Crystal & Space group & Case & Theory & Remark & Result \\
\hline
Ti$_{3}$As$_{4}$ & No. 220 & - & r²SCAN+SOC & - & calculated electronic band gap 0.00 eV \\
Ba$_{4}$Ag$_{3}$AuSb$_{4}$ & No. 5 & - & PBEsol & - & volume per atom 30.5 Å³/atom \\
MgCd2HgSe4 & P3m1 & - & r²SCAN & - & mass per unit volume 5.595 g/cm³; ⟨d$_{NN}$⟩ 2.631 Å; a 4.320 Å; lattice constant c 14.06 Å; average Se-site bond length (4 nearest neighbors) 2.643 Å \\
Sc$_{4}$LiCu & No. 65 & - & PET-OMat-S (machine-learned potential) & without LO-TO splitting & highest phonon wavenumber at q = 0 (without LO–TO splitting) 371 cm⁻¹ \\
InSbS$_{3}$ & No. 12 & +0.5% biaxial strain in the (100) plane & r²SCAN+D3(BJ) & - & volume per atom 24.5 Å³/atom \\
Sr$_{2}$MgBi$_{2}$ & No. 36 & - & r²SCAN & - & volume per atom 36.0 Å³/atom \\
chalcopyrite CuAlTe$_{2}$ & - & -3% biaxial strain in the (100) plane & r²SCAN & - & volume per atom 26.6 Å³/atom \\
WNi6Zn & P4/mmm & +2% biaxial strain in the (001) plane & TM & - & N(E) within ~0.2 eV of E$_{F}$ 0.341 states/eV per atom; total energy per atom referenced to zero strain 8.238 meV/atom; average in-plane stress (tensile positive) 5.373 GPa \\
Si2Ge3C & Imm2 & - & r²SCAN & without LO-TO splitting & highest phonon wavenumber at q = 0 (without LO–TO splitting) 651 cm⁻¹ \\
SrCaPt2Ga2 & P-3m1 & - & PBEsol & - & compression modulus 71 GPa \\
Zn$_{2}$GeSiN$_{4}$ & No. 121 & - & PBEsol & - & E$_{f}$ -0.54 eV/atom \\
MgScAu$_{2}$ & No. 225 & - & r²SCAN & doubtful: two programs disagree under PBEsol & EPC constant λ 0.462 \\
SrNb$_{2}$Pt$_{2}$ & No. 139 & - & HSE06 & - & N(E) within ~0.2 eV of E$_{F}$ 0.770 states/eV per atom \\
Rh$_{3}$Ga & No. 194 & - & PET-MAD-S 1.6 (machine-learned potential) & - & minimum optical phonon frequency ω$_{min}$ at the Γ point (imaginary modes negative) -43.70 cm⁻¹ \\
Ta$_{2}$W$_{2}$Ru & No. 12 & - & PBEsol & without LO-TO splitting & highest phonon wavenumber at q = 0 (without LO–TO splitting) 202 cm⁻¹ \\
ZrRuNiMg & No. 216 & - & BEEF-vdW & - & minimum optical phonon frequency ω$_{min}$ at the Γ point (imaginary modes negative) 162.0 cm⁻¹ \\